{"compound": "alpha-cristobalite SiO2 (101) surface carrying 4.9 × 10¹⁴ single silanols/cm²", "system": "band of the Si-O stretch of OH bonded to Hf and Si (one mode per cell) at the reacting site before the step O-HfI3* + H → O-HfI2* + HI (earlier: HfI4 binds at O-H and loses I as HI), 1.6 nm² surface cell", "method": "r2SCAN+rVV10", "remark": "not checked against measurements; less sure, as it couples to atoms that were held", "IR band intensity per simulation cell (electric field along the surface normal) [km/mol]": 45}
{"compound": "otherwise hydrogen-terminated Si(110) surface", "system": "band of the antisymmetric C-H stretch of CH3 bonded to Ga (4 modes per cell) at the reacting site after the step Ga(CH3)3(g) → Ga(CH3)2* + CH3* (at two bonded surface atoms (bare Si and bare Si)), 1.3 nm² surface cell", "method": "rev-vdW-DF2", "remark": "not checked against measurements; the product may have lower forms", "IR band intensity per simulation cell (electric field along the surface normal) [km/mol]": 9.3}
{"compound": "(-111) facet of monoclinic HfO2 hydroxylated to 2.3 terminal and 2.3 bridging OH sites per nm²", "system": "band of the torsion of OH bonded to Hf (one mode per cell) at the reacting site before the step O-H* + Ru(EtCp)(dmpd) → O-Ru(EtCp)* + Hdmpd (dmpd = 2,4-dimethylpentadienyl), 1.3 nm² surface cell", "method": "rev-vdW-DF2", "remark": "not checked against measurements", "IR band intensity per simulation cell (electric field along the surface normal) [km/mol]": 15}